Computed values

r2SCAN+rVV10 gives polar orthorhombic (Pca21) Hf0.5Zr0.5O2 with Ti on 6.25% of the cation sites (clamped to the polar phase's (111) plane at +1% biaxial strain, in its own lowest orientation, one quasi-random Hf15Zr15Ti2O64 cell) (remark: not checked against measurements) an energy relative to the polar Pca21 film of 0.0 meV per formula unit.
DFT (r2SCAN) predicts that monoclinic (P21/c) ZrO2 with Gd on 6.25% of the cation sites and compensating vacancies on 1.56% of the O sites (clamped to the polar phase's (111) plane at +2% biaxial strain, in its own lowest orientation, one quasi-random Zr30Gd2O63 cell) (remark: not checked against measurements) has an energy relative to the polar Pca21 film of -3.6 meV per formula unit.